MgRuAl4 (Pmma)
functional: r2SCAN
permittivity at 633 nm (ε1): 12
permittivity at 633 nm (ε2): 31

Sc2Pt2In3Ga (Cm)
functional: r2SCAN
interband ε2 (3 eV): 15
interband ε2 (5 eV): 9.1

FrIn(SO4)2 (C2/m)
functional: r2SCAN
mean Bader basin volume (Fr): 41.2 Å³
mean Bader basin volume (In): 11.3 Å³
mean Bader basin volume (S): 3.5 Å³
mean Bader basin volume (O): 16.2 Å³

Sr5Ag2 (C2/c)
functional: r2SCAN
net magnetic moment: 0.0 μB/atom

V3Co3Ga2 (Pn-3m)
functional: r2SCAN
permittivity at 633 nm (ε1): 13
permittivity at 633 nm (ε2): 45

TiWB3 (Cmcm)
functional: r2SCAN
reflectance (450 nm): 51 %
reflectance (550 nm): 54 %
reflectance (633 nm): 55 %
reflectance (650 nm): 55 %

W5Ir6Pt (Immm), 193Ir Mössbauer spectroscopy
functional: r2SCAN
mean isomer shift against Ir metal: 0.60 mm/s

RbBa2BiO5 (Immm)
functional: HSE06
computed least direct gap: 2.96 eV
computed band gap with spin-orbit coupling: 2.93 eV
computed least direct gap with spin-orbit coupling: 2.99 eV

Na6Mo10O33 (P-1)
functional: r2SCAN + SOC
valence spin splitting: 0.00 meV
valence spin splitting coefficient α: 0.00 eV Å
conduction spin splitting: 0.00 meV
conduction spin splitting coefficient α: 0.00 eV Å

CoNi14Ir (Amm2)
functional: r2SCAN
magnetisation: 0.87 T
spin polarisation at Fermi level: -73 %

ammonium aluminium borohydride (Fddd)
functional: r2SCAN + SOC
valence spin splitting: 0.00 meV
valence spin splitting coefficient α: 0.00 eV Å
conduction spin splitting: 0.00 meV
conduction spin splitting coefficient α: 0.00 eV Å

CsLi2Cd2Cl7 (I4/mmm)
functional: r2SCAN+rVV10
field gradient Vzz (Cs): -1.53 ×10²¹ V/m²
field gradient's asymmetry (Cs): 0.00
quadrupole coupling size (Cs): 0.127 MHz
highest NQR line (Cs): 0.027 MHz
field gradient Vzz (Li): -0.039 ×10²¹ V/m²
field gradient's asymmetry (Li): 0.00